DFT results

Formula, Case, Theory, Remark, Result
diffusive transport of hydrogen along the Σ3[1-10](112) symmetric tilt GB in copper (fcc), -, RPBE, the same calculation in r2SCAN missed its lab check, activation energy for migration of interstitial H along [1-10] 0.16 eV; activation energy for migration of interstitial H along [11-1] 0.37 eV
H diffusion along the Σ13 (510)[001] symmetric tilt grain boundary in bcc Mo, -, RPBE, the same calculation in r2SCAN missed its lab check, activation energy for migration of interstitial H along [001] 0.32 eV; activation energy for migration of interstitial H along [1-50] 1.13 eV
H diffusion along the coincidence interface of Rh(111) with bcc Ta(110), "coincidence lattice with 6:5 surface cells, θ = 19.5°, ε(Ta) = -0.4%, -2.4%", PBEsol, the same calculation in r2SCAN missed its lab check; an idealized interface; the defect probably lies lower away from the interface, activation energy for migration of interstitial H along [-101] 0.53 eV; activation energy for migration of interstitial H along [1-21] 0.53 eV